Simulation summary

V5Co6Si in Cmmm / BEEF-vdW / total magnetic moment per atom 0.9 Bohr magnetons per atom
KIn6 in Pm-3m / r2SCAN meta-GGA / calculated density 3.697 g/cm^3 / average nearest-neighbour interatomic distance 3.039 angstrom / lattice constant a 6.889 angstrom / In-site bond length averaged over the 5 nearest neighbours 2.909 angstrom
Ni₅Fe in No. 123, ε_biax = +2% in the (001) plane / DFT (PBEsol) / total magnetic moment per atom 1.0 Bohr magnetons per atom
WZr₂Si₂ in No. 127, ε_biax = +2.4% in the (001) plane / MACE-MPA-0 (machine-learned potential) / strain energy Es 17.86 meV per atom / average in-plane stress (σxx + σyy)/2 (tensile > 0) 6.878 GPa